Compound	Space group	Case	Theory	Remark	Formation enthalpy [eV/atom]
Cu4Ag2Ni	Cm	-	MACE-MPA-0 (machine-learned potential)	-	0.12
Ni5Co2Mn	Fmm2	-	PBEsol	-	-0.01
FeW3S4	P-1	-	r2SCAN	-	-0.50
RhTeBr	P3m1	freestanding sheet, 1 ML	HSE06+D3(BJ)	doubtful: it includes the strain energy of another functional's geometry	-0.56